{"formula": "reaction Mo((CH3)3CN)2(N(CH3)2)2* + O* → Mo(CH3C(CH2)(CH3)N)((CH3)3CN)(N(CH3)2)2* + OH* on Mo(110)", "xc": "RPBE//rev-vdW-DF2", "activation barrier from the separately adsorbed reactants [eV]": 1.47}
{"formula": "reaction RuCp2* + O* → Ru(cyclo[CCHCHCHCH])(Cp)* + OH* on Ru(0001) precovered with 10.1 O per nm²", "case": "supercell area of 1.59 nm²", "xc": "r²SCAN+rVV10//rev-vdW-DF2", "remark": "the same calculation in rev-vdW-DF2 missed its lab check on clean surfaces' barriers; includes a transfer of charge that depends on the cell, and is probably overstated", "activation barrier from the separately adsorbed reactants [eV]": 1.10}